First-principles data

FePtNi2 (space group F-43m) by MACE-MPA-0 (machine-learned potential) (remark: without LO-TO splitting) => top optical phonon 205 cm⁻¹
Cu₂HgSiSe₄ (space group I-4, No. 82) by MACE-MPA-0+D3(BJ) (machine-learned potential) => energy of formation -0.25 eV per atom
PtPdCo2Ge4 (space group Pm) by PET-OMat-S (machine-learned potential) => volume 15.1 Å³ per atom
CsCl-type potassium iodide by r²SCAN => hole mass (harmonic mean over directions) 0.852 m_e